Mg2SrPAs in #156 was studied in TASK, where its hole effective mass (harmonic mean over directions) equals 0.422 mₑ.